First-principles data

LiTi$_2$N$_3$ (space group Cmcm, No. 63); PBE; net magnetization: 0.00 Bohr magnetons per atom
SrLaCoTiO$_6$ (space group R$\bar{3}$, No. 148); r²SCAN+U; net magnetization: 0.00 Bohr magnetons per atom